Computed values

CrMg30O32Y in No. 123 was studied in r2SCAN+U, where its PDOS(EF) of yttrium 4d orbitals per eV per atom of Y equals 0.002, its PDOS(EF) of chromium 3d orbitals per eV per atom of Cr equals 1.71 and its PDOS(EF) of oxygen 2p orbitals per eV per atom of O equals 0.009.
Ba6BiGa2 in No. 71 was studied in r2SCAN, where its PDOS(EF) of barium 5d orbitals per eV per atom of Ba equals 0.31, its PDOS(EF) of gallium 4s orbitals per eV per atom of Ga equals 0.005, its PDOS(EF) of gallium 4p orbitals per eV per atom of Ga equals 0.57, its PDOS(EF) of bismuth 6s orbitals per eV per atom of Bi equals 0.004 and its PDOS(EF) of bismuth 6p orbitals per eV per atom of Bi equals 0.071.
Within r2SCAN, Pd2RhSn4 in No. 12 is found to have a PDOS(EF) of rhodium 4d orbitals per eV per atom of Rh of 0.39, a PDOS(EF) of palladium 4d orbitals per eV per atom of Pd of 0.15, a PDOS(EF) of tin 5s orbitals per eV per atom of Sn of 0.064 and a PDOS(EF) of tin 5p orbitals per eV per atom of Sn of 0.31.
Au6Cu6Sc in No. 71 was studied in r2SCAN, where its PDOS(EF) of scandium 3d orbitals per eV per atom of Sc equals 0.82, its PDOS(EF) of copper 3d orbitals per eV per atom of Cu equals 0.12 and its PDOS(EF) of gold 5d orbitals per eV per atom of Au equals 0.082.
Within r2SCAN, CoIr in No. 62 is found to have a PDOS(EF) of cobalt 3d orbitals per eV per atom of Co of 0.99 and a PDOS(EF) of iridium 5d orbitals per eV per atom of Ir of 1.08.
Within r2SCAN, Fe2Pt3Rh in No. 65 is found to have a PDOS(EF) of iron 3d orbitals per eV per atom of Fe of 0.98, a PDOS(EF) of rhodium 4d orbitals per eV per atom of Rh of 0.91 and a PDOS(EF) of platinum 5d orbitals per eV per atom of Pt of 0.39.
Within r2SCAN, Al8Mg3 in No. 12 is found to have a PDOS(EF) of aluminum 3p orbitals per eV per atom of Al of 0.32.
Within r2SCAN, Au7Ca2Ge2 in No. 12 is found to have a PDOS(EF) of calcium 3d orbitals per eV per atom of Ca of 0.31, a PDOS(EF) of gold 5d orbitals per eV per atom of Au of 0.085, a PDOS(EF) of germanium 4s orbitals per eV per atom of Ge of 0.081 and a PDOS(EF) of germanium 4p orbitals per eV per atom of Ge of 0.56.
B6Nb2Ti2V in No. 65 was studied in r2SCAN, where its PDOS(EF) of titanium 3d orbitals per eV per atom of Ti equals 0.43, its PDOS(EF) of niobium 4d orbitals per eV per atom of Nb equals 0.31, its PDOS(EF) of vanadium 3d orbitals per eV per atom of V equals 0.50 and its PDOS(EF) of boron 2p orbitals per eV per atom of B equals 0.040.
IrLa2Mg4Pt in No. 38 was studied in r2SCAN, where its PDOS(EF) of lanthanum 5d orbitals per eV per atom of La equals 0.97, its PDOS(EF) of lanthanum 4f orbitals per eV per atom of La equals 0.13, its PDOS(EF) of iridium 5d orbitals per eV per atom of Ir equals 0.37 and its PDOS(EF) of platinum 5d orbitals per eV per atom of Pt equals 0.14.
Within r2SCAN, La4RuSn2 in C2/m is found to have a PDOS(EF) of lanthanum 5d orbitals per eV per atom of La of 0.75, a PDOS(EF) of lanthanum 4f orbitals per eV per atom of La of 0.063, a PDOS(EF) of ruthenium 4d orbitals per eV per atom of Ru of 0.24, a PDOS(EF) of tin 5s orbitals per eV per atom of Sn of 0.023 and a PDOS(EF) of tin 5p orbitals per eV per atom of Sn of 0.20.
AgCuZr6 in No. 139 was studied in r2SCAN, where its PDOS(EF) of zirconium 4d orbitals per eV per atom of Zr equals 0.63, its PDOS(EF) of copper 3d orbitals per eV per atom of Cu equals 0.063 and its PDOS(EF) of silver 4d orbitals per eV per atom of Ag equals 0.040.
Within r2SCAN+rVV10, SbSc2Te in No. 160 is found to have a PDOS(EF) of scandium 3d orbitals per eV per atom of Sc of 1.32, a PDOS(EF) of antimony 5s orbitals per eV per atom of Sb of 0.004, a PDOS(EF) of antimony 5p orbitals per eV per atom of Sb of 0.052, a PDOS(EF) of tellurium 5s orbitals per eV per atom of Te of 0.004 and a PDOS(EF) of tellurium 5p orbitals per eV per atom of Te of 0.048.
Within r2SCAN, ZrAl4C4 in P-3m1 is found to have a PDOS(EF) of zirconium 4d orbitals per eV per atom of Zr of 0.17, a PDOS(EF) of aluminum 3p orbitals per eV per atom of Al of 0.011 and a PDOS(EF) of carbon 2p orbitals per eV per atom of C of 0.24.
Within r2SCAN, CeN2Nd in No. 166 is found to have a PDOS(EF) of cerium 5d orbitals per eV per atom of Ce of 0.16, a PDOS(EF) of cerium 4f orbitals per eV per atom of Ce of 1.50, a PDOS(EF) of neodymium 5d orbitals per eV per atom of Nd of 0.33 and a PDOS(EF) of nitrogen 2p orbitals per eV per atom of N of 0.035.
MoRu3 in Pmm2 was studied in r2SCAN, where its PDOS(EF) of molybdenum 4d orbitals per eV per atom of Mo equals 0.71 and its PDOS(EF) of ruthenium 4d orbitals per eV per atom of Ru equals 0.87.